{"formula": "BrCrS", "case": "2D form", "xc": "rev-vdW-DF2", "ionization potential (IP) [eV]": 5.9}
{"formula": "H2NiO2", "sg": "P-3m1", "case": "sheet, 2 layers", "xc": "rev-vdW-DF2", "ionization potential (IP) [eV]": 2.6}
{"formula": "O₄RuW", "sg": "P4̄2₁m, no. 113", "case": "(100)-oriented surface, 7.1 Å film", "xc": "GGA-PBEsol", "ionization potential (IP) [eV]": 5.7}
{"formula": "Janus PtSSe", "sg": "P3m1, no. 156", "case": "2D form, 3 layers", "xc": "r²SCAN", "remark": "doubtful", "ionization potential (IP) [eV]": 5.8}
{"formula": "hexagonal Cl₃La", "case": "(0001)-oriented surface, 4.3 Å film", "xc": "HSE", "ionization potential (IP) [eV]": 9.2}
{"formula": "fluorite CdF2", "sg": "Fm-3m", "case": "(111) surface, 6.3 Å film", "observed": "CdF2 (Fm-3m): ionisation energy = 11.7 eV (photoemission threshold, Ar-sputtered and annealed surface, UPS)", "xc": "GGA-PBE", "ionization potential (IP) [eV]": 8.3}
{"formula": "BiNaS₂", "sg": "R3̄m, no. 166", "case": "(112̄0)-oriented surface, 4.1 Å film", "xc": "HSE06@PBE", "ionization potential (IP) [eV]": 5.5}
{"formula": "Na₂S", "case": "(111) thin film, about 11 Å thick, with Ag for the outermost Na", "xc": "MS2", "ionization potential (IP) [eV]": 5.4}
{"formula": "SSeW", "case": "neutral missing sulfur atom in a sheet, 36-atom cell", "xc": "GGA-PBE", "remark": "doubtful", "ionization potential (IP) [eV]": 5.0}
{"formula": "InTe", "case": "2D form", "xc": "DFT-LDA", "ionization potential (IP) [eV]": 5.0}
{"formula": "CdGeI₄", "sg": "Pm, no. 6", "case": "2D form, 1 layer", "xc": "PBE+D3(BJ)", "ionization potential (IP) [eV]": 5.9}
{"formula": "B1 NSc", "case": "(001)-oriented surface, 6.8 Å film", "xc": "GGA-PBEsol", "ionization potential (IP) [eV]": 3.6}